DFT results

We ran PBEsol on a neutral Cl antisite on the Sn site (Cl_{Sn}) in vacancy-ordered double perovskite Rb2SnCl6 (vs. pure elements, 36 atoms/cell) and found that its formation energy is 7.20 eV. We ran r2SCAN on a neutral Zr antisite on the Hf site (Zr_{Hf}) in ordered Hf0.5Zr0.5C (space group P4/mmm) (vs. pure elements, 32 atoms/cell) and found that its formation energy is 0.20 eV. When a neutral Si vacancy (V_{Si}) (next to 4 Co and 6 Si) in PdCo3Si8 (space group Cmmm) (vs. pure elements, 24 atoms/cell) is calculated with PBE (remark: doubtful: it includes the strain energy of another functional's geometry), the formation energy is 2.21 eV. We ran PBE on a neutral Ge vacancy (V_{Ge}) (site 2 of 5) in ordered Sn0.125Ge0.625Si0.25 (space group R3m) (vs. pure elements, 32 atoms/cell) and found that its formation energy is 2.23 eV. When a neutral O vacancy (V_{O}) (site 2 of 3) in O-form P2O5 (42-atom supercell, P-rich conditions) is calculated with PBE, the formation energy is 1.45 eV. When a neutral Sb vacancy (V_{Sb}) in SbBN2 (space group P-3m1) (vs. pure elements, 32 atoms/cell) is calculated with rev-vdW-DF2, the formation energy is 1.36 eV. When a neutral Li interstitial (Li_{i}) in Cu2O (space group Cmme) (biaxially strained by +2.4% in the (110) plane, supercell of 24 atoms, oxygen-rich) is calculated with PBE, the formation energy is 0.09 eV. When a neutral Li interstitial (Li_{i}) in ordered Sn0.5Si0.5O2 (space group Cmmm) (vs. pure elements, 24 atoms/cell) is calculated with MACE-MPA-0 (machine-learned potential), the formation energy is -0.24 eV. When a neutral Mg vacancy (V_{Mg}) in MgZn2Te3 (space group Imm2) (vs. pure elements, 30 atoms/cell) is calculated with r²SCAN+rVV10 (remark: doubtful), the formation energy is 3.75 eV. We ran PBE on a neutral Ge vacancy (V_{Ge}) in ordered Sn0.5Ge0.5 (space group Pmma) (32-atom supercell, Ge-rich conditions) and found that its formation energy is 1.44 eV. When a neutral Ge-on-Si antisite in Ge3Si3N8 (space group P-6) (28-atom cell, from the pure elements) is calculated with PET-OMat-S (machine-learned potential), the formation energy is 2.50 eV. When a neutral O vacancy (V_{O}) (next to 1 Ge and 2 Si) in ordered Ge0.5Si0.5O2 (space group Cmmm) (in-plane biaxial strain of -1.5%, (001)-oriented ({001} in the tetragonal setting), supercell size 24 atoms, elemental reference states) is calculated with RPBE (remark: doubtful: it includes the strain energy of another functional's geometry), the formation energy is 3.80 eV.